Calculated properties

| crystal | system | theory | remark | result |
|---|---|---|---|---|
| arsenic vacancy with O added, close to the interface between Al₂O₃ and Ga-terminated GaAs(001) | 1.7 Å from interface 1 into the GaAs, whose upper (001) face is cation-terminated and abuts Al₂O₃ | DFT-r2SCAN | one site in one model; the defect moves or rebonds away from this site; includes a wider rearrangement of the stack; not checked against measurements | binding energy (positive if bound) relative to a free O atom (charge 0 before and after) 6.00 eV |
| a Si dangling bond (backed by three N) with added O near the interface of Si3N4 on the polar faces of Al0.25Ga0.75N | 1.0 Å into the amorphous Si3N4 from interface 2, the N face, (000-1), of Al0.25Ga0.75N against Si3N4 | DFT-HSE06 | one site in one model; the site was built around H, so may be tight; a lower structure may be missing; the passivant also bonds to other atoms; not checked against measurements | binding energy (positive if bound) relative to a free O atom (charge 0 before and after) 5.46 eV; binding energy (positive if bound) relative to a free O atom (charge -1 before and after) 7.81 eV; binding energy (positive if bound) relative to a free O atom (Fermi level at the CBM of Al0.25Ga0.75N) 7.81 eV |
| •C≡Si3 center with O added close to the SiO₂/4H-SiC{0001} interface | 1.0 Å into the 4H-SiC from its (0001̄) carbon-face interface with SiO₂ (interface 2) | DFT-HSE06 | one site in one model; the site was built around H, so may be tight; a lower structure may be missing; the passivant also bonds to other atoms; not checked against measurements | binding energy (positive if bound) relative to a free O atom (charge -1 before and after) 3.67 eV; binding energy (positive if bound) relative to a free O atom (Fermi level at the CBM of 4H-SiC) 3.67 eV |
| N vacancy with added O near the HfO₂/GaN(0001) interface | depth 1.5 Å in the GaN, Ga-polar (0001) face against HfO₂, interface 1 | HISS | one site in one model; its depth differs with its charge; not checked against measurements | binding energy (positive if bound) relative to a free O atom (charge -1 before and after) 7.43 eV |